Calculated properties

Compound; System; Method; Remark; Reaction energy for cluster(N) → cluster(N−1) + isolated adatom, all adsorbed [eV]
a 3-atom Ti cluster on Rh(111); lowest form found, unreacted with the surface; RPBE; "the same calculation in r2SCAN+rVV10 missed its lab check; rests on an intact structure that is metastable against reacting with the surface"; -0.35